First-principles data

We ran HSE on SrInGaSe4 (I222) (remark: doubtful: it includes the strain energy of another functional's geometry) and found that its SrIn₂Se₄–SrGa₂Se₄ mixing energy (I422 endmembers as reference) is 2.515 meV/atom.